DFT results

crystal, space group, theory, mean distance from the Al site to its 6 nearest neighbours [Å]
AlAcK2Se4, #10, r²SCAN, 2.729